Calculated properties

With r²SCAN+rVV10, we obtain for hexagonal HfTe<sub>2</sub> (P6<sub>3</sub>mc, no. 186) a Hf-site V<sub>zz</sub> of -10.1 ×10²¹ V/m², a Hf quadrupolar asymmetry parameter η<sub>Q</sub> of 0.00, a magnitude of C<sub>Q</sub>(Hf) of 821 MHz and a highest ν<sub>NQR</sub>(Hf) of 176 MHz.
With DFT (r2SCAN), we obtain for orthorhombic Au<sub>3</sub>Cu<sub>2</sub>La<sub>3</sub> (Cmcm, no. 63) a formation energy from the elements of -0.65 eV atom⁻¹.
With r²SCAN+rVV10, we obtain for monoclinic Zr<sub>2</sub>Tl<sub>3</sub>LiSe<sub>6</sub> (C2/m, no. 12) a calculated smallest direct gap including spin–orbit coupling (SOC) of 0.93 eV.
With DFT (r2SCAN), we obtain for Zr2NiGeSi (C2/m) an elastic stiffness C11 of 267 GPa, an elastic stiffness C12 of 119 GPa, an elastic stiffness C13 of 79.7 GPa, an elastic stiffness C22 of 238 GPa, an elastic stiffness C23 of 121 GPa and an elastic stiffness C33 of 271 GPa.